Task: estimate the DFT-PBEsol result for KCu$_3$Se$_2$ (P$\bar{3}$m1).
Answer: ε$_∞$ (isotropic average) 6.447, lattice thermal conductivity (κ$_{xx}$ + κ$_{yy}$ + κ$_{zz}$)/3 at 300 K 0.891 W/m-K, in-plane (⊥ c) lattice thermal conductivity at 300 K 1.050 W/m-K, c-axis κ$_{lat}$ at 300 K 0.573 W/m-K, isotopically pure lattice thermal conductivity κ$_{pure}$ at 300 K, averaged over x, y and z 0.894 W/m-K and mean long-wavelength refractive index 2.539

Q: What does DFT-PBEsol give for ZnScTlSSe3 (P1) (remark: doubtful)?
A: The ε$_∞$ (isotropic average) is 8.831 and the mean long-wavelength refractive index is 2.972.